DFT results

PBEsol predicts that RbKAuAs (space group P21/m) has a m_e* of 0.29 m0.
r2SCAN gives In2Ga3As3Sb2 (space group R3m) (+1.5% uniaxial strain along [0001]) an E_strain of 1.971 meV per atom and an applied uniaxial stress (σ > 0 for tension) of 1.565 GPa.
vdW-DF2 gives Cu4Co8Sn3Si (space group R-3m) (at 2 GPa) (remark: doubtful: the average over energy may be far from the value at the Fermi level itself, and can even change the other way) a density of electronic states g(E) within roughly 0.4 eV on either side of the Fermi level of 0.976 states/eV per atom.
HSE06 predicts that Mg2Y2Rh4SnSi3 (space group C2/m) has a calculated band-gap energy of 0.00 eV.